Crystal  Space group  Case  Theory  Remark  Result
CdHg3Te4  I-42m  -2% biaxial strain in the (100) plane  DFT-r2SCAN  -  mean atomic volume 35.0 Å^3/atom
BaBF5  Pmn2_1  -  DFT-PBEsol  -  strong-absorption edge at α = 10 × 10⁴ cm⁻¹ 8.660 eV; reflectivity R(λ = 589 nm) 4.369 %; n(589 nm) 1.528; optical extinction coefficient at a wavelength of 589 nm 0.000; n(193 nm) 1.654; optical extinction coefficient at a wavelength of 193 nm 0.000
Rh6CoNiAl8 intermetallic  I4/mmm  +1.5% biaxial strain in the (001) plane  DFT-PBEsol  -  mean atomic volume 13.0 Å^3/atom
CuCo3Al2 intermetallic  P4/mmm  -  DFT-r2SCAN  doubtful: it relaxed to a cell whose proportions differ from the given one's by over 8%  mean atomic volume 11.7 Å^3/atom
gadolinium oxide Gd3O  P6_322  -  optPBE-vdW  -  E_f -1.49 eV per atom
Cs3Cl2Br  P-6m2  +1.6% uniaxial strain along [0001]  DFT (LDA)  -  computed band gap Eg 4.11 eV
MgTi4Ag2Zn intermetallic  R-3m  -  PBEsol+SOC  -  magnetization M 0.26 μB per atom
IrCo3Ni2  Amm2  -  HSE12s  doubtful: the cell isn't fully relaxed  magnetization M 1.56 μB per atom
YPd4Cu2Ga intermetallic  R-3m  -  DFT-HSE06  -  electronic density of states near the Fermi level (within about 0.2 eV) 0.366 states/eV per atom
C6H6INO  P2_1  -  RS-DDH  -  computed band gap Eg 5.79 eV
HfTi3C2N2  R-3m  -  DFT-PBEsol  -  E_f -1.41 eV per atom
Ni4Zn3 intermetallic  I4/mmm  -  DFT-PBEsol  -  mean atomic volume 11.5 Å^3/atom
In4NSb3  R3m  at 3 GPa  DFT-PBEsol  -  electronic density of states near the Fermi level (within about 0.2 eV) 0.208 states/eV per atom
zirconium vanadium sulfide ZrV2S  Cmcm  -  DFT-r2SCAN  -  E_f -0.82 eV per atom
BaSrLi2S2F2  P4mm  -  SevenNet-0 (machine-learned potential)  -  E_f -2.47 eV per atom
Cd6S2Se3Te  Pm  -  PET-MAD-S 1.6 (machine-learned potential)  without LO-TO splitting  highest phonon wavenumber at q = 0 (without LO–TO splitting) 267 cm-1
chromium gallium hafnium selenide Cr3GaHfSe8  R3m  spins parallel  MGGAC  -  largest single-site spin moment (m_max) 3.057 μB
potassium nickel hydride K2NiH4  I4/mmm  on the lattice of Rb2NiH4  DFT-r2SCAN  -  elastic stiffness c33 25.34 GPa; elastic stiffness c44 4.80 GPa; Poisson's ratio (Hill) 0.192; isotropic aggregate VP 3.285 km s⁻¹; S-wave velocity of the polycrystalline material 2.027 km s⁻¹; ΘD (elastic) 246.0 K
TiMoSiC3  P3m1  -  DFT-PBEsol  -  mean atomic volume 11.9 Å^3/atom
rubidium scandium sulfide RbScS2  P6_3/mmc  -  DFT-HSE06  -  mass per unit volume 3.327 g cm⁻³; mean distance to the closest neighbouring atom 2.781 Å; unit cell dimension a 3.847 Å; c-axis length 15.15 Å; mean bond length between the Rb site and its 6 nearest neighbours 3.271 Å
MgCd2HgS4  I-42m  +1.6% uniaxial strain along [100], other dimensions held  revTPSS  -  harmonic average of the effective mass of holes over crystal directions 0.429 m₀; median photon energy hν for optical transitions 5.581 eV
BaAgAuSiTe3Se  P1  -  TASK  -  electron effective mass m* 0.44 m₀
manganese ruthenium gold antimonide Mn2RuAuSb2  P-4m2  +1% uniaxial strain along [110]  DFT-PBEsol  -  magnetization M 1.18 μB per atom
PbTi2SiO6  Fm-3m  at 8 GPa  LAK  -  harmonic average of the effective mass of holes over crystal directions 0.427 m₀
IrCoZn6 intermetallic  Pmm2  -  HISS  -  electronic density of states near the Fermi level (within about 0.2 eV) 0.319 states/eV per atom
Cd4ZnSeTe4  R3m  -  mBEEF  doubtful: it includes the strain energy of another functional's geometry  E_f -0.55 eV per atom
Fe2Ni5Zn intermetallic  I4/mmm  -  DFT-PBEsol  -  mean atomic volume 10.8 Å^3/atom
RuPt2AgAl4 intermetallic  R-3m  -  MACE-MPA-0 (machine-learned potential)  -  VRH shear modulus G 31.89 GPa; Hill-averaged Young's modulus 90.01 GPa; elastic stiffness c11 250.8 GPa; elastic stiffness c12 149.8 GPa; elastic stiffness c13 117.3 GPa; elastic stiffness c33 254.7 GPa
indium gallium aluminum oxide In2GaAlO4  I-4  -  DFT (LDA)  -  computed band gap Eg 1.75 eV
C27H22N2O  P-1  -  rVV10  -  longest C bond length in the first coordination shell 1.531 Å
AgLiCdSiS4  I-4  -  BLYP  -  E_f -0.80 eV per atom
Pd3Co intermetallic  P6_3/mmc  -  rMS-RPBEl  -  computed band gap Eg 0.00 eV